DFT results

With DFT (r2SCAN), we obtain for a (112̄0)-oriented ZrNb₃C₃ surface (space group No. 160) (thickness t = 7.9 Å) a mean nearest-neighbour distance of 2.116 angstrom, a slab thickness between the outermost nuclei of 6.705 angstrom and a shortest interatomic contact of 1.997 angstrom. Calculations on a (101)-oriented AmOCl surface (space group No. 129) (thickness t = 13.6 Å) with DFT-PBEsol yield a mean nearest-neighbour distance of 2.465 angstrom, a slab thickness between the outermost nuclei of 14.32 angstrom and a shortest interatomic contact of 2.155 angstrom. With DFT-PBEsol, we obtain for a (100)-oriented IrIn surface (space group No. 12) (thickness t = 12.0 Å) (remark: doubtful: the cells may differ in a second way, such as a distortion that only some of them made, so their differences needn't come from the stated change) a mean nearest-neighbour distance of 2.654 angstrom, a slab thickness between the outermost nuclei of 13.23 angstrom and a shortest interatomic contact of 2.590 angstrom. With DFT (r2SCAN), we obtain for a (100)-oriented TaMo₁₀ surface (space group No. 12) (thickness t = 11.2 Å) a mean nearest-neighbour distance of 2.589 angstrom, a slab thickness between the outermost nuclei of 10.32 angstrom and a shortest interatomic contact of 2.440 angstrom.